Ga₂La₂PbBaO₈ [P2₁, monoclinic], temperature: 300 by HSE06 → HSE06 lattice thermal conductivity along the most conductive direction at 300 K 1.22 W/m·K, direction-averaged LTC in the isotopically pure limit at 300 K (phonon BTE at the HSE06 level) 1.16 W/m·K, 4-phonon scattering normalised by total scattering for heat-transporting modes at 300 K (phonon Boltzmann equation, HSE06 hybrid DFT) 14.2 %, phonon mean free path at 50% cumulative lattice thermal conductivity at 300 K (BTE, HSE06) 16.2 nm, HSE06 lattice thermal conductivity in the a direction at 300 K from the phonon BTE 1.21 W/m·K, b-axis lattice thermal conductivity at 300 K (HSE06, phonon BTE) 1.19 W/m·K
Hf₇Sr₂O₁₆ [R3̄, rhombohedral] by HSE06 → HSE06 lattice thermal conductivity along the most conductive direction at 300 K 6.30 W/m·K